Calculated properties

Crystal, Case, Functional, Remark, Result
reaction of adsorbed Si2H6 with adsorbed Cl to give adsorbed SiH3SiH2 and adsorbed HCl on Mo(110) pre-covered with 8.9 Cl atoms per nm², lateral cell area: 1.12 nm², optB88-vdW//rev-vdW-DF2, "the same calculation in rev-vdW-DF2 missed its lab check on clean surfaces' barriers; an adsorbed state may be short-lived; the layer rearranges into a higher form than its reference, and a lower one may exist; only an estimate, as no saddle converged", activation barrier with respect to the separately adsorbed reactants 1.81 eV; reverse barrier referenced to the products adsorbed separately 1.12 eV
the reaction Rh(Cp)* + H* → Rh* + CpH* on Rh(111), -, optB88-vdW//rev-vdW-DF2, "the same calculation in rev-vdW-DF2 missed its lab check; the path may rise further; a lower path, on which other bonds change too, may exist; only an estimate, as no saddle converged", activation barrier with respect to the separately adsorbed reactants 1.65 eV